Calculated properties

Q: What does r2SCAN meta-GGA give for the mercury tungsten fluoride Hg3WF6 in P-31m, #162?
A: The energy width ΔE of the transparent range above the lowest plasmon resonance is 1.52 eV, the hyperbolic window width ΔE is 0.42 eV, the C* (CIE L*C*h) is 7, the L* is 72, the CIE a* is 0.00 and the CIE b* is 7.

Q: What does r2SCAN+rVV10 give for Cd(OH)Cl in P6_3mc, #186?
A: The m*_DOS,e is 0.32 m0, the smallest principal value of the conduction-band effective mass tensor is 0.32 m0, the largest principal value of the conduction-band effective mass tensor is 0.33 m0, the energy separation to the next conduction band at the CBM is 2.24 eV, the DOS effective mass md* for holes is 8.53 m0 and the hole effective mass in the lightest direction is 1.84 m0.

Q: What does r2SCAN meta-GGA give for Na2CaHg intermetallic in P4mm, #99?
A: The mean atomic volume is 32 Å^3/atom.

Task: estimate the HSE06 hybrid DFT result for Pb5SiO4(PO4)2 in P21/m.
Answer: calculated lowest direct bandgap 4.38 eV

Task: estimate the r2SCAN+rVV10 result for CsIO3 in R3m.
Answer: average effective mass of the heavier carrier 1.10 m0 and mean effective mass ratio max(me*, mh*)/min(me*, mh*) 1.68

Task: estimate the r2SCAN+U+rVV10 result for the indium chromium oxide InCrO3 in R-3, #148.
Answer: minimum VB1–VB2 splitting over states near the VBM 0.13 eV, hole effective mass in the lightest direction 2.10 m0, largest principal effective mass of holes 3.11 m0 and splitting between the top two valence bands at the VBM 0.37 eV

Q: What does HSE06 hybrid DFT give for MgGa2GeO6 in R3, #146?
A: The formation energy per atom is -2.0 eV per atom.

Q: What does r2SCAN meta-GGA give for CaNiZnSi in Cmcm?
A: The calculated band-gap energy is 0.0 eV.

Task: estimate the r2SCAN meta-GGA result for ThZnGe in P63/mmc.
Answer: mean atomic volume 22 Å^3/atom

Q: What does r2SCAN+rVV10 give for the yttrium rhodium silicide YRh3Si2 in P6/mmm, #191?
A: The formation energy per atom is -1.1 eV per atom.

Q: What does r2SCAN meta-GGA give for Lu2RuHg intermetallic in P4/mmm, #123?
A: The density is 12.88 g/cc, the energy relative to the most stable decomposition products is -38 meV/atom, the cohesive energy per atom is 4.43 eV per atom and the density of states at the Fermi energy is 0.51 per eV per atom.

Q: What does an independent-particle absorption spectrum (r2SCAN, shifted to HSE06's gap) give for the mercury tin fluoride HgSnF6 in R-3, #148?
A: The birefringence Δn at 589 nm is 0.012, the real part of the complex refractive index at 589 nm is 1.55 and the calculated absorption onset offset E_onset − Eg is 1.01 eV.